| Compound | System | Method | Remark | Result |
|---|---|---|---|---|
| N vacancy close to the Si3N4/GaN interface for the two polar orientations of GaN | Si3N4/GaN interface #2 (N-polar, (000-1)), 1.4 Å on the amorphous Si3N4 side | TASK | one site in one model; shallow levels aren't counted | equilibrium trap charge state with the Fermi level at Ev of GaN 1 e; q(EF = E_CBM), GaN -1 e |
| amorphous Ta2O5 with 4.7 OH per nm² | reaction O-AlMe2* + H2O → O-AlMe(OH)* + CH4 (co-reactant's ligand exchange; following O-H* + AlMe3 → O-AlMe2* + CH4; the grafted Al is bonded to one O and one OH of the surface), 1.27 nm² cell | transition-state theory on HSE06-D3(BJ)//r²SCAN+rVV10 | r2SCAN+rVV10 missed its lab check on barriers; a lower path may exist; one patch of a glass that a learned potential made | log10(k/s⁻¹) from the adsorbed state at 300 °C 3.3; log10(k/s⁻¹) from the adsorbed state at 400 °C 4.6 |
| alpha-AlF3 (01-12), 6-fold coordinated site | reaction Al* + TMEDA(g) → Al(TMEDA)* (TMEDA = tetramethylethylenediamine) at a top Al atom (originally bonded to 6 F), surface area of 1.92 nm² per cell | ωB97M-V//r²SCAN+rVV10 | not checked against measurements | ligand uptake energy (negative = exothermic) -3.02 eV |
| short-circuited Ru(0001)/Hf0.5Zr0.5O2(111)/Ru(0001) capacitor with a polar Pca2_1 film | 6 cation planes thick, ordered alloy, hcp Ru strained to fit the film, abrupt single-domain model, polarization counted from cubic fluorite, with Ta in place of the metal of the electrode's first plane at its top interface, polarized away from the top interface, planes counted from the interface that the polarization points away from | r²SCAN+rVV10 | not checked against measurements; an electrode reconstructed | local density of states at the Fermi energy in cation plane 1 0.097 per eV per cation; local density of states at the Fermi energy in cation plane 2 0.0049 per eV per cation; local density of states at the Fermi energy in cation plane 3 0.00026 per eV per cation; local density of states at the Fermi energy in cation plane 4 0.00041 per eV per cation; local density of states at the Fermi energy in cation plane 5 0.0069 per eV per cation; local density of states at the Fermi energy in cation plane 6 0.14 per eV per cation |